Calculations on Be2SnGeP2As2 (C2, no. 5) with PET-MAD-S 1.6 (machine-learned potential) yield a formation energy of -0.26 eV atom⁻¹. Calculations on K2HgSiS2Se2 (C2, no. 5) with GGA-PBEsol yield a formation energy of -0.81 eV atom⁻¹.